First-principles data

compound & space group & case & functional & RPBE activation energy for NH₃* dissociation [eV] & RPBE activation energy for NH₃ dissociation from the gas phase [eV] & E_ads(dissociated NH₃, adjacent fragments, RPBE) [eV] & ETS for NH₃ dissociation in RPBE [eV] & non-dissociative NH₃ adsorption energy with the RPBE functional [eV] \\
\hline
SbTmZr & I4/mmm & (001) surface plane & RPBE & 1.20 & 0.54 & -0.64 & 0.54 & -0.66 \\